DFT results

Ni4CoSi10 (I4/m), (100) surface, thickness t = 8.5 Å by r2SCAN meta-GGA => mean nearest-neighbor separation 2.255 Å, z_max − z_min of the slab's atomic positions 7.450 Å, smallest interatomic separation 2.209 Å
Ga3Ni2Ru (P4/mmm), (101) surface, thickness t = 8.4 Å by r2SCAN meta-GGA => mean nearest-neighbor separation 2.439 Å, z_max − z_min of the slab's atomic positions 7.292 Å, smallest interatomic separation 2.349 Å
HgCd3S2Te2 (P3m1), (11-20) surface, thickness t = 10.9 Å by HSE06 hybrid DFT => mean nearest-neighbor separation 2.586 Å, z_max − z_min of the slab's atomic positions 9.677 Å, smallest interatomic separation 2.447 Å
NaAuSe2 (P21/c), (010) surface, 12.5 Å film by r2SCAN meta-GGA => mean nearest-neighbor separation 2.578 Å, z_max − z_min of the slab's atomic positions 11.18 Å, smallest interatomic separation 2.360 Å
SnNiCuAg (Ama2), (010) surface, thickness t = 8.9 Å by r2SCAN meta-GGA => mean nearest-neighbor separation 2.559 Å, z_max − z_min of the slab's atomic positions 7.524 Å, smallest interatomic separation 2.504 Å
CuAuLa2 (Pmn21), (100) surface, thickness t = 9.3 Å by r2SCAN meta-GGA => mean nearest-neighbor separation 2.898 Å, z_max − z_min of the slab's atomic positions 7.162 Å, smallest interatomic separation 2.734 Å
PtCo4Ir (P-3m1), (10-10) surface, thickness t = 4.5 Å by DFT (PBEsol) => mean nearest-neighbor separation 2.366 Å, z_max − z_min of the slab's atomic positions 3.194 Å, smallest interatomic separation 2.284 Å
SrZrO3 (C2/c), (110) surface, 11.1 Å film by HSE06 hybrid DFT => mean nearest-neighbor separation 2.062 Å, z_max − z_min of the slab's atomic positions 11.53 Å, smallest interatomic separation 1.849 Å
Ru3Ti2Sc (P4/mmm), (101) surface, thickness t = 11.7 Å by r2SCAN meta-GGA => mean nearest-neighbor separation 2.572 Å, z_max − z_min of the slab's atomic positions 10.36 Å, smallest interatomic separation 2.424 Å
AlIn4N5 (I-4m2), (100) surface, thickness t = 6.9 Å by HSE06 hybrid DFT => mean nearest-neighbor separation 2.025 Å, z_max − z_min of the slab's atomic positions 5.892 Å, smallest interatomic separation 1.851 Å
Ge2Te2S (Cmc21), (100) surface, thickness t = 5.8 Å by DFT (PBEsol) => mean nearest-neighbor separation 2.535 Å, z_max − z_min of the slab's atomic positions 4.216 Å, smallest interatomic separation 2.252 Å
MoWGe2Si2 (Amm2), (010) surface, thickness t = 6.9 Å by r2SCAN meta-GGA => mean nearest-neighbor separation 2.529 Å, z_max − z_min of the slab's atomic positions 5.010 Å, smallest interatomic separation 2.499 Å
IrCoLaGe2 (I-4m2), (100) surface, thickness t = 6.1 Å by r2SCAN meta-GGA => mean nearest-neighbor separation 2.469 Å, z_max − z_min of the slab's atomic positions 4.468 Å, smallest interatomic separation 2.282 Å
LaTeSe2O (P4/nmm), (101) surface, thickness t = 7.9 Å by r2SCAN meta-GGA => mean nearest-neighbor separation 2.494 Å, z_max − z_min of the slab's atomic positions 6.398 Å, smallest interatomic separation 2.203 Å
ilmenite-type SnZnO3 (R-3), (0001) surface, thickness t = 4.7 Å by r2SCAN meta-GGA => mean nearest-neighbor separation 1.930 Å, z_max − z_min of the slab's atomic positions 2.884 Å, smallest interatomic separation 1.897 Å
WMoSSe3 (P21/m), sheet, 1 layer by r2SCAN+D3(BJ) => mean nearest-neighbor separation 2.464 Å, out-of-plane distance between the outermost atoms 3.376 Å, lattice parameter a 3.272 Å, b 5.662 Å
Cu2Sb3 (R-3c), (10-11) surface, thickness t = 14.0 Å by DFT (PBEsol) => mean nearest-neighbor separation 2.550 Å, z_max − z_min of the slab's atomic positions 12.35 Å, smallest interatomic separation 2.490 Å
Rb2O, (10-10) film, about 14 Å thick, with Cs for the outermost Rb by DFT (PBEsol) => mean nearest-neighbor separation 2.689 Å, out-of-plane distance between the outermost atoms 13.66 Å, minimum distance d_min from a substitution site to any atom in the rest of the slab 2.671 Å
MnPd3Al4 (P4/mmm), (110) surface, 6.3 Å film by DFT (PBEsol) => mean nearest-neighbor separation 2.569 Å, z_max − z_min of the slab's atomic positions 4.493 Å, smallest interatomic separation 2.504 Å
θ-CuGa2 (P4/mmm), (001) surface, 5.8 Å film by r2SCAN meta-GGA => mean nearest-neighbor separation 2.616 Å, z_max − z_min of the slab's atomic positions 3.396 Å, smallest interatomic separation 2.616 Å
AlYSi (I41md), (110) surface, thickness t = 4.3 Å by r2SCAN meta-GGA => mean nearest-neighbor separation 2.610 Å, z_max − z_min of the slab's atomic positions 2.792 Å, smallest interatomic separation 2.421 Å
Sn2Si5C (Cm), (010) surface, thickness t = 7.7 Å by r2SCAN meta-GGA => mean nearest-neighbor separation 2.154 Å, z_max − z_min of the slab's atomic positions 6.816 Å, smallest interatomic separation 1.773 Å
Hf3Mo2Pd (Cmmm), (010) surface, 20.6 Å film by r2SCAN meta-GGA => mean nearest-neighbor separation 2.799 Å, z_max − z_min of the slab's atomic positions 18.35 Å, smallest interatomic separation 2.769 Å
MoNb3Ta (P-1), (100) surface, thickness t = 10.3 Å by r2SCAN meta-GGA => mean nearest-neighbor separation 2.710 Å, z_max − z_min of the slab's atomic positions 8.870 Å, smallest interatomic separation 2.582 Å